Simulation summary

DFT (PBEsol) run on Nb3WMo2 (space group Cm), (010) surface, 9.6 Å film finished: surface energy σ = 3.47 J/m^2
hybrid DFT (HSE06) run on Ba3CaMg (space group Cmcm, orthorhombic), (001) face, thickness t = 9.3 Å (remark: doubtful: it includes the strain energy of another functional's geometry) finished: surface energy σ = 0.33 J/m^2
MACE-MPA-0 (machine-learned potential) run on wurtzite-derived BeN2Si, (100) face, thickness t = 12.4 Å finished: surface energy σ = 2.48 J/m^2
hybrid DFT (HSE06) run on I2RbTl (space group R-3m, rhombohedral), (10-10) face, thickness t = 7.2 Å finished: surface energy σ = 0.16 J/m^2